Simulation summary

N_O near the a-Al2O3/a-InGa3Zn2O8 interface, at a depth of 1.8 Å in amorphous Al2O3 from interface 1, with 2 Al and 1 Ga nearest neighbors by HSE06 (remark: one site in one model; includes a wider rearrangement of the stack; not converged with the cell's size; this method missed its lab check; includes rebonding) -> Franck–Condon (vertical) transition level from charge +3 to +2, above Ev of a-InGa3Zn2O8 3.00 eV, energy gained by relaxing the defect in charge state +2 from the geometry of charge state +3 1.86 eV, ΔQ between the relaxed geometries of charge states +3 and +2 13.9 amu^½ Å
formation of Mo(NH2)2I4 from MoI4 and N2H4 by gas-phase oxidative addition by ωB97X-D3(BJ) -> ΔS_rxn at 298 K and 1 bar -165.8 J/(mol K), reaction zero-point energy change ΔE_ZPE -0.6 kJ/mol
a-InZnO (In:Zn = 1:3), In atom (bonded to 5 O; 3.89 Å from the defect) at an O vacancy (charge 0; the missing O was bonded to 4 Zn; nearest metals Zn at 1.2 Å, Zn at 1.5 Å, Zn at 2.6 Å, Zn at 3.0 Å and Zn at 3.0 Å) by LAK on r2SCAN geometries (remark: such values missed their lab check, which had only other elements; a learned potential made the glass; it may ionize in a larger cell; includes a lasting rearrangement of the glass) -> C_Q (e²qQ/h) of ¹¹⁵In 143 MHz
a-InZnO (In:Zn = 5:1), In atom (bonded to 5 O; 3.82 Å from the defect) at an O vacancy (charge +2; the missing O was bonded to 1 In and 2 Zn; nearest metals Zn at 2.0 Å, Zn at 2.1 Å, In at 2.3 Å, Zn at 3.2 Å and In at 3.6 Å) by HSE06 on r2SCAN geometries (remark: such values missed their lab check, which had only other elements; a learned potential made the glass) -> C_Q (e²qQ/h) of ¹¹⁵In -185 MHz
amorphous InGaZnO4, Ga atom (with a share of the trapped electrons; neighbours O at 1.84, 1.97 and 2.02 Å; nearest metal Zn at 2.58 Å; 1.48 Å from the defect) at an O vacancy with one H 2.3 Å away (charge -1; as H on metal; the missing O was bonded to 1 In and 2 Ga; the metals nearest to the vacant site are Ga at 1.5 Å, Zn at 1.6 Å, Zn at 2.3 Å, Ga at 2.5 Å and Ga at 3.0 Å) by r2SCAN ΔSCF (remark: not checked against measurements; a learned potential made the glass; metals trap two of the electrons, and in HSE06 such forms are almost never as stable as charge +1; without the cell's charged background, about 0.2 eV higher per unit of positive charge) -> Ga 2p XPS binding energy shift vs. the mean over Ga atoms in the defect-free film -0.51 eV
beta-Ga2O3 in C2/m, Ge on Ga's site next to Zn on Ga's site, charge +1, spin 1/2, on the Ga site with 4 O at a mean 1.84 Å and the Ga site with 4 O at a mean 1.84 Å, about C1 symmetry, nucleus: O with 3 Ga at 1.87 to 2.02 Å, 2.41 Å from the atom with the most spin by HSE06 -> p-orbital spin population in the atom's PAW sphere 0.199 electrons
amorphous In-Ga-Zn oxide (In:Ga:Zn = 1:4:1), Ga atom (bonded to 4 O; 2.80 Å from the defect) at an O vacancy (charge 0; the missing O was bonded to 1 In, 2 Ga and 1 Zn; nearest metals Ga at 1.5 Å, Zn at 1.8 Å, In at 2.3 Å, Ga at 2.8 Å and Zn at 3.1 Å) by LAK on r2SCAN geometries (remark: such values missed their lab check; a learned potential made the glass; the sign means little, as η is near 1) -> gallium-71 quadrupolar coupling C_Q 13.9 MHz
baddeleyite (zirconia), Si_Zr–Mg_Zr pair, charge -1, spin 1/2, about C1 symmetry, nucleus: Zr with 7 O at 2.09 to 2.19 Å, 2.09 Å from the atom with the most spin by r2SCAN on HSE06 geometries (remark: this charge is never the stable one) -> quadrupole interaction constant eQV_zz/h for zirconium-91 -32.8 MHz, site spin magnetisation (Voronoi-cell integration) -0.020 electrons